compound, space group, case, method, remark, result
surface-hydroxylated m-HfO2(-111) (2.3 OH_t and 2.3 OH_br per nm²), -, "C atom (bonded to 2 O, and to O and Hf of the surface) of intact adsorbed CO2, at a coverage of 0.76/nm²", r²SCAN on r²SCAN+rVV10 geometries, "at best metastable, as a reacted form is lower", C Bader charge (ground state) 2.28 e
SiH4 adsorbed on the clean β-Si3N4(10-10) surface, -, "coverage 0.76 per nm², reacted: split into SiH3 (on N) and H (on Si), 1 Si-H bond opened", RPBE-D3//r²SCAN+rVV10, not checked against measurements; other products may be lower, "ΔE_ads, reactive, from the gas phase (exothermic < 0) -3.32 eV"
step in which adsorbed CH3C(CH)O and adsorbed O react to give adsorbed CH3C(C)O and adsorbed OH on Mo(110), -, -, harmonic transition-state theory on r²SCAN+rVV10//rev-vdW-DF2, the same calculation in rev-vdW-DF2 missed its lab check on barriers, "log10 of the forward rate constant in s⁻¹ at 200 °C, per site at unit coverages -0.1; log10 of the forward rate constant in s⁻¹ at 300 °C, per site at unit coverages 2.2; log10 of the forward rate constant in s⁻¹ at 400 °C, per site at unit coverages 3.8; log10 k_b (s⁻¹ per site, unit coverages) at 300 °C 9.3"
clean (100) surface of TiN, -, "reaction Mo(PhEt)2 → C16H19Mo* + H* (by C-H scission, on the surface's metal atoms; Mo(PhEt)2 = bis(ethylbenzene)molybdenum) at a full inhibitor layer of butanethiol (bound by BuSH → C4H9S* + ½ H2; 5.6 per nm²), 1.78 nm² surface unit cell, gas-phase pressure of 10 Pa", transition-state theory on rev-vdW-DF2//r²SCAN+rVV10, "not checked against measurements; from a constrained structure, not a true saddle; its electronic state is in doubt; the inhibitors move aside, over an unknown barrier; the reference layer relaxed to a lower form; with estimated vibrations", activation energy for reaction out of the adsorbed state from the Arrhenius equation at 250 °C 4.54 eV; log10[k(250 °C)/s⁻¹] for the adsorbed precursor state reacting -30.9
dissociation of adsorbed Pt(CO) into adsorbed Pt and CO on the Si-terminated (011) surface of PtSi (lattice parameters b < a < c), -, -, rev-vdW-DF2, this method missed its lab check, E_a from the adsorbed reactant 1.52 eV
the gas-phase dissociative ionization e⁻ + SnFI → SnI⁺ + F + 2 e⁻, -, -, ωB97M-V//ωB97X-D3(BJ), not checked against measurements, thermodynamic energy threshold E_thr at 0 K 11.97 eV
WOF4 adsorbed on Si-terminated t-WSi2(112), -, -, r²SCAN+rVV10//rev-vdW-DF2, the same calculation in rev-vdW-DF2 missed its lab check, "ΔE_ads (negative for stable adsorption) -0.63 eV; formation energy (reference phases: W(s), HF(g), H2O(g), H2(g)) -2.71 eV"
isolated neutral Se–Os atom pair, -, "lowest-energy state found, classical scattering from the repulsive branch, as a function of c.m. collision energy", scalar-relativistic MP2, not checked against measurements, σ_MT(E = 100 eV) 4.72 Å²; σ_MT(E = 300 eV) 3.12 Å²; σ_MT(E = 1000 eV) 1.76 Å²; σ_MT(E = 3000 eV) 0.982 Å²
the gas-phase dissociative electron attachment e⁻ + SnCl3(StBu) → SnCl2(StBu) + Cl⁻, -, -, r²SCAN-D4//ωB97X-D3(BJ), not checked against measurements, thermodynamic energy threshold E_thr at 0 K -0.06 eV
InGaZnO4 quenched into the amorphous state at 270 K ps⁻¹, -, "In atom (neighbours O at 2.07, 2.12, 2.14 and 2.16 Å; nearest metal Zn at 2.96 Å; 2.42 Å from the defect) at an O vacancy (charge +1; the missing O was bonded to 1 In, 1 Ga and 2 Zn; nearest metals Ga at 1.7 Å, In at 2.4 Å, Zn at 2.4 Å, Zn at 2.9 Å and Zn at 3.4 Å)", LAK on r²SCAN geometries, not checked against measurements; a learned potential made the glass; the structure isn't a minimum in HSE06; the isotropic part lacks core polarization; this form is never the stable one in HSE06, ¹¹⁵In hyperfine tensor average (A_xx + A_yy + A_zz)/3 234 MHz; smallest-magnitude eigenvalue of the In-115 hyperfine matrix 211 MHz; ¹¹⁵In hyperfine coupling tensor principal component (intermediate in magnitude) 213 MHz; largest-magnitude eigenvalue of the In-115 hyperfine matrix 277 MHz
perovskite SrTiO3 with 4 Ca for Sr in 8 formula units, -, "one quasi-random cell, (001) film clamped to the lattice of LaNiO3, space group Pm", r²SCAN+rVV10, not checked against measurements; for one orientation of the dopants, average bond length at the Sr sites 2.652 Å; minimum bond length around Sr 2.452 Å; effective coordination number (ECoN) of Sr 10.1; Δr_max(Sr) from the ideal site 0.13 Å; average bond length at the Ca sites 2.513 Å; minimum bond length around Ca 2.302 Å
bixbyite In2O3, -, "magnesium incorporated on the indium sublattice (MgIn), charge +1, spin 1, on the In site with 6 O at a mean 2.19 Å, about C1 symmetry, nucleus: In with 6 O at 2.13 to 2.20 Å, 2.2 Å from the atom with the most spin", HSE06 hybrid DFT, "a lower, rearranged state exists", indium-115 quadrupole coupling constant eQV_zz/h -97.2 MHz; η_EFG 0.15; site spin magnetisation (Voronoi-cell integration) -0.009 electrons; site-projected net spin of s character (PAW sphere) -0.005 electrons; p-orbital spin population in the atom's PAW sphere -0.007 electrons; d-orbital spin population in the atom's PAW sphere -0.001 electrons
amorphous In-Ga-Zn oxide (In:Ga:Zn = 2:2:1), -, "O atom (bonded to 3 In; to 3 In and 1 Zn without the defect; 3.98 Å from the defect) at interstitial H (charge -1; as a hydroxyl; nearest metals Zn at 2.5 Å, In at 2.7 Å, Zn at 2.7 Å, In at 3.0 Å and Ga at 3.1 Å)", r2SCAN meta-GGA, "such values missed their lab check; a learned potential made the glass; metals trap two of the electrons, and in HSE06 such forms are almost never as stable as charge +1", C_Q (e²qQ/h) of ¹⁷O 4.39 MHz; quadrupolar asymmetry 0.17
C, Fd-3m, "[100] tensile test at a constant confining pressure of 8 GPa, other stresses relaxed, stress and strain measured from the hydrostatically compressed state", r2SCAN meta-GGA, -, lateral strain normal to both the tensile axis and [010] at 1% elongation -0.1 %; lateral strain normal to both the tensile axis and [010] at 2.5% elongation -0.2 %; lateral strain normal to both the tensile axis and [010] at 5% elongation -0.4 %; lateral strain normal to both the tensile axis and [010] at 7.5% elongation -0.5 %; lateral strain normal to both the tensile axis and [010] at 10% elongation -0.6 %; lateral strain normal to both the tensile axis and [010] at 12.5% elongation -0.6 %
interstitial H in amorphous Ga-Zn oxide (Ga:Zn = 5:1), -, mean over O sites bonded to 1 Ga + 2 Zn, r2SCAN meta-GGA, a learned potential made the glass; not checked against measurements, relative site energy versus the average O site (q = +1) -0.46 eV
the reaction COOH* → CO* + OH* on Ni/Si-terminated NiSi(111), -, -, harmonic transition-state theory on RPBE//rev-vdW-DF2, -, "log10 of the forward rate constant in s⁻¹ at 200 °C 8.5; log10 of the forward rate constant in s⁻¹ at 300 °C 9.4; log10 of the forward rate constant in s⁻¹ at 400 °C 10.0; log10 k_b (s⁻¹ per site, unit coverages) at 300 °C -0.4"
isolated slab of 10 cation layers cleaved from bulk rutile TiO2 (P42/mnm) along the (001) plane, -, "(2×2) surface cell of 84 Å², 8 H2O adsorbed per side", one-shot HSE06 on r²SCAN+rVV10 orbitals and geometries, not checked against measurements; sensitive to the arrangement of H; one-shot gaps come out too wide in this compound; the k-mesh can miss a band edge, electron affinity E_vac − E_C (avg. of both sides) 2.83 eV; computed bandgap energy (counting any surface states) 4.02 eV
NH2NH_ads on ruthenium (0001), -, -, RPBE//rev-vdW-DF2, the same calculation in rev-vdW-DF2 missed its lab check, energy of formation from NH3(g) and H2(g) 1.09 eV
Au lattice-matched in-plane to an Pt(110) substrate, -, -, r²SCAN+rVV10, -, "misfit strain ε_m of the film, referenced to its own fcc (110) (tensile positive) -4.3 %"
Nb(CH3)3Cl + HCl abstraction channel of the gas-phase H + Nb(CH3)3Cl2 reaction, -, -, r²SCAN-D4//ωB97X-D3(BJ), the same calculation in ωB97M-V missed its lab check on activation energies, "Δ‡H at 298 K (doublet PES, referenced to separated reactants) -0.9 kJ/mol"
H3O⁺-assisted Si–N scission of Si(OSiH3)(NH2)2-NHSiH3 (SiON cluster model) by HF in water, -, "extra explicit H2O: 3, etchant: 1 mol/L, preassociated, mechanism: associative", LC-ωPBE-D3(BJ)/SMD//B3LYP-D4, "this method missed its lab check; in ωB97M-V/SMD it lies below a neighboring minimum, so is no barrier from that side", "ΔG(TS2, 2 H transfers) vs. separated reactants at 25 °C -55.9 kJ/mol; fourth transition-state free energy with respect to infinitely separated reactants (hydrogen transfer, 25 °C) -82.7 kJ/mol"
alpha-quartz SiO2, P3221, "B on Si's site next to Ga on Si's site, charge -1, spin 1/2, about C1 symmetry, nucleus: O with 1 B at 1.44 Å and 1 Si at 1.60 Å, 2.31 Å from the atom with the most spin", r²SCAN on HSE06 geometries, -, ¹⁷O quadrupole coupling constant -5.57 MHz; site spin magnetisation (Voronoi-cell integration) 0.083 electrons
the reaction Cu(dmap)* → Cu* + dmap* on Al-terminated θ-CuAl2(001), -, dmap: 1-dimethylamino-2-propoxide, optB88-vdW//rev-vdW-DF2, this method puts whole depositions too far uphill; the surface itself rearranges, ΔE_r (each adsorbed species calculated separately) -0.22 eV
adlayer of TaCp on Si-terminated TaSi2(10-12), -, slab cell with a surface area of 2.04 nm², optB88-vdW//rev-vdW-DF2, "not checked against measurements; a forced packing, past saturation", "average formation energy per adsorbed species at 3.9 per square nanometre, referred to solid tantalum and the gases CH4 and H2 4.50 eV"